compound	space group	case	method	result
cubic Al4Sb3As	P-43m, No. 215	Ca_Al center, an ordered alloy	DD-RSH-CAM	nearest-neighbour Ca–As distance, charge state 0 2.77 Å; displacement of Ca from the lattice site in charge state 0 0.57 Å
cubic InAl3As4	P-43m, No. 215	Ca_Al center, an ordered alloy	r2SCAN	nearest-neighbour Ca–As distance, charge state 0 2.76 Å; displacement of Ca from the lattice site in charge state 0 0.34 Å; nearest-neighbour Ca–As distance, charge state -1 2.77 Å; displacement of Ca from the lattice site in charge state -1 0.04 Å